DFT results

Compound & Space group & System & Theory & Remark & E_f [eV/atom] \\
\hline
Cd2S3SeZn2 & No. 8 & - & GGA-PBEsol & - & -0.66 \\
VTaNb2N4 & P-6m2 & P-6m2 order with 9% unlike pairs & LAK & doubtful: it includes the strain energy of another functional's geometry & -1.15 \\